Simulation summary

We ran r2SCAN on the (110) surface of SrNiH3 [Cmcm] and found that its surface energy is 0.55 J/m².

When a (051)-oriented surface of Fe2CoS3 [Imm2] is calculated with r2SCAN (remark: perhaps lowered by a distortion), the surface energy is 0.59 J/m².

We ran r2SCAN on a (1-21)-oriented surface of Zr3HfMg2N6 [P-1] and found that its surface energy is 1.46 J/m².

When a (011)-oriented surface of Pd3LiH4 [Cccm] is calculated with r2SCAN, the surface energy is 0.90 J/m².